First-principles data

Crystal, Symmetry, System, Method, Remark, Result, observed
PbHfO3, P4mm, on the lattice of PbTiO3, PBEsol, without LO-TO splitting, highest zone-center phonon frequency 737 cm-1, -
PbSc2ZrO6, I-42m, -, PBE, -, hole mass (harmonic mean over directions) 1.380 m_e, -
BiSbTe3, -, "freestanding sheet, +1.5% biaxial strain in its plane", r2SCAN+D4, doubtful, electron affinity 4.50 eV, -
MoAg, Cmmm, -, PBEsol, -, longest distance from Mo to its first shell of neighbours 3.346 Å, -
L12 YIn3, -, -, PBE, doubtful, mean Fermi velocity 6.723 10⁵ m/s, -
indium monosulfide (InS), P63/mmc, -, HSE06@PBE, -, calculated band gap 1.52 eV, "InS (orthorhombic, Pnnm): band gap = 1.9 eV"
1T-tin disulfide, -, -, vdW-DF-C09, -, bulk modulus 41 GPa, "bulk modulus = 29 GPa (berndtite, single crystal, isothermal, linear P-V fit to 5 GPa, static compression)"
mercurous bromide (HgBr), I4/mmm, -, r2SCAN+D3(BJ), -, calculated band gap 2.19 eV, -
Zr3Ge3N8, R3, +2% biaxial strain in the (0001) plane, GLLB-SC, -, hole mass (harmonic mean over directions) 2.784 m_e, -
Cu2NiSe3, P-6m2, at 3 GPa, PBE, -, density of states within about 0.4 eV of the Fermi level 0.642 states/eV per atom; spin polarisation near the Fermi level -12.97 %; largest spin moment on one atom 0.370 μB, -
Y2Ni8GaAl, Cmmm, -, optB88-vdW, -, density of states within about 0.4 eV of the Fermi level 0.640 states/eV per atom, -
KAgN2O4, Cm, -, HSE06@PBE, -, calculated smallest direct gap 3.905 eV, -